Simulation summary

Pb3TiO5 (P2_1), calculated at 300 K by r2SCAN → lattice heat conductivity 1.1 W/m-K, lattice thermal conductivity κ_pure of isotopically pure material 1.1 W/m-K, lattice thermal conductivity at a grain size of 100 nm 0.91 W/m-K, phonon thermal diffusivity 0.56 mm²/s, CV 1.92 MJ/(m³ K), heat-capacity-weighted anharmonic phonon linewidth as a percentage of frequency 5.8
Mn3Al10 (P63/mmc), at 300 K by r2SCAN (remark: metallic, and in good metals electrons carry most of the heat; the lattice part leaves out scattering by electrons, so may be too high) → phonon thermal conductivity along the a axis 5.9 W/m-K, lattice thermal conductivity along [010] 5.9 W/m-K, lattice thermal conductivity along [001] 6.0 W/m-K